formula; system; functional; remark; result
decomposition CH2C(CH2)NC(CH3)NC(CH2)CH2* → CH2C(CH)NC(CH3)NC(CH2)CH2* + H* over Ni-terminated δ-Ni2Si(100), indexed with b < a < c; -; optB88-vdW//rev-vdW-DF2; not checked against measurements; ΔE_rxn (species adsorbed separately) 0.68 eV
clean Mo(110); "reaction Mo(CO)6 → Mo(CO)5* + CO* at a full inhibitor layer of 2,2,6,6-tetramethyl-3,5-heptanedione (enol) (bound by Hthd → C11H19O2* + ½ H2; 1.3 per nm²), less one molecule per cell,, A = 1.54 nm² per cell"; optB88-vdW//r2SCAN+rVV10; not checked against measurements; ΔE_rxn (separated reactants → adsorbed products) -4.99 eV
clean Ru(0001); "reaction HfI4 → HfI3* + I* at a full inhibitor layer of butylphosphonic acid (bound by BuPO3H2 → PC4H10O3* + ½ H2; 5.7 per nm²), less one molecule per cell,, A = 1.57 nm² per cell"; rev-vdW-DF2//r2SCAN+rVV10; "not checked against measurements; includes a rearrangement of the surface; the inhibitors move aside, over an unknown barrier; the reference layer relaxed to a lower form"; ΔE_rxn (separated reactants → adsorbed products) -3.47 eV
amorphous SiO2 with 4.1 OH per nm²; reaction O-H* + Mo(NMe2)4 → O-Mo(NMe2)3* + HNMe2 (Mo(NMe2)4 = tetrakis(dimethylamido)molybdenum), 1.45 nm² cell; ωB97M-V//r2SCAN+rVV10; "not checked against measurements; a structure isn't fully relaxed; one patch of a glass that a learned potential made; the slab has a lower form"; "ΔE_rxn (separated reactants → adsorbed products) -1.89 eV; by-product desorption energy 0.60 eV"